delafossite CuRhO₂, V_Cu⁰ defect, under +3% of biaxial strain in the (0001) plane, 28-atom cell, from the pure elements
functional: DFT (PBE)
remark: doubtful: it includes the strain energy of another functional's geometry
E_form: 0.44 eV

Hf₂N₂S in P6₃/mmc, #194, F_S defect, 1 in 6
functional: HSEsol
remark: doubtful
total spin magnetic moment of the cell: 0.000 μ_B
highest spin moment of any atom: 0.000 μ_B

(100)-oriented In₂AlAs₃ surface in I4̄m2, #119, 4.2 Å film
functional: r2SCAN meta-GGA
avg. NN distance rNN: 2.501 Å
minimum interatomic distance: 2.390 Å

TaSi3C4 in P3m1, neutral C-on-Si antisite (site 1 of 3), 32-atom cell, from the pure elements
functional: PET-MAD-S 1.6 (machine-learned potential)
E_form: 4.62 eV

Ga₃PAs₂ in P3m1, #156, V_As⁰ defect (site 2 of 2), 24-atom cell
functional: WC
remark: doubtful
total spin magnetic moment of the cell: 0.488 μ_B
highest spin moment of any atom: 0.039 μ_B

FeNiB in Ima2
functional: DFT-LDA
density of states within about 0.2 eV of the Fermi energy: 0.850 states/eV per atom
near-EF spin polarization: -34.18 %
highest spin moment of any atom: 1.548 μ_B

Rb₂CaZnF₆ in P4/mmm, #123, V_Rb⁰ defect, 30-atom cell
functional: PBEsol+D3
total spin magnetic moment of the cell: 1 μ_B
highest spin moment of any atom: 0.088 μ_B

MgZn2O3 in P21, neutral Zn vacancy (site 1 of 2), 24-atom cell
functional: DFT (PBE)
total spin magnetic moment of the cell: 1.998 μ_B
highest spin moment of any atom: 0.358 μ_B

TaWN₂ in Pmc2₁, #26, C_N defect (next to 4 Ta and 2 W), 25% C
functional: DFT (PBE)
density of states within about 0.4 eV of the Fermi energy: 0.246 states/eV per atom

Si₇C, ultrathin sheet
functional: PET-OMAD-S (machine-learned potential)
average in-plane Young's modulus of the sheet: 76.05 N/m

Ni2Cu in I4/mmm, (100) surface, 6.2 Å film
functional: EAM (force field)
γ_surf: 3.01 J m-2

PdAu in R-3m, (11-20) surface, 9.8 Å film
functional: rSCAN
work function Φ: 5.10 eV

TiTaNbC3 in I4mm, neutral C vacancy (next to 1 Nb, 4 Ta and 1 Ti), 30-atom cell
functional: r2SCAN meta-GGA
average outward displacement of the defect's nearest neighbors: 0.087 Å
maximum change in position of a host atom: 0.100 Å

romarchite (SnO), Hᵢ⁰ defect, 32-atom cell
functional: PBE+D3(BJ)
density of states within about 0.4 eV of the Fermi energy: 0.071 states/eV per atom

(010)-oriented LiBeBO₃ surface in P1̄, #2, 11.9 Å film
functional: DFT (PBE)
electron affinity: 1.05 eV

rocksalt NiO
functional: r2SCAN meta-GGA
remark: not the ground state
theoretical energy gap: 0.59 eV
measured: band gap 3.7 eV (rock salt)